At the r²SCAN level, Ag₇AlF₁₂ (P-1) shows an elastic modulus c44 of 15.5 GPa, an elastic modulus c55 of 16.8 GPa, an elastic modulus c66 of 19.3 GPa, an elastic modulus c14 of 7.4 GPa, an elastic modulus c15 of -11.4 GPa and an elastic modulus c16 of 12.7 GPa.